Computed values

c-Si, bismuth-nitrogen pair ($\mathrm{Bi_{Si}}$–$\mathrm{N_{i}}$), overall spin moment 1 μB when the defect charge is +1, 0 μB when it is 0 | HISS (remark: from an extrapolated curve; such barriers missed their lab check, and real ones can be far lower) | classical capture barrier from the configuration-coordinate curves (electron capture at charge +1): 0.10 eV | classical capture barrier from the configuration-coordinate curves (hole capture at charge 0): 0.03 eV
cubic Y$_2$O$_3$ (Ia$\bar{3}$), silicon-for-yttrium substitution ($\mathrm{Si_{Y}}$), at the Y site with 6 O neighbors (average distance 2.28 Å), spin moment 1 μB in the 0 charge state and 0 μB in the -1 charge state, with the -1 charge state in a metastable structure | HISS (remark: one charge is never the lowest (negative U); a lower electronic state was found; such barriers missed their lab check, and real ones can be far lower) | classical capture barrier from the configuration-coordinate curves (electron capture at charge 0): 0.18 eV | Marcus capture barrier (electron capture at charge 0): 0.18 eV